Computed values

- ordered PdTe0.75S1.25 (R3, No. 146): PET-OMat-S (machine-learned potential) bulk modulus B 80 GPa
- Hf2CSi (Pmn21, No. 31): PET-MAD-S 1.6 (machine-learned potential) bulk modulus B 137 GPa
- Hf4CP4 (I4/mmm, No. 139): PET-OMat-S+D3(BJ) (machine-learned potential) (remark: doubtful: the cell is unstable against strain in DFT) bulk modulus B 95 GPa
- TaW6 (Fmmm): PBEsol bulk modulus B 306 GPa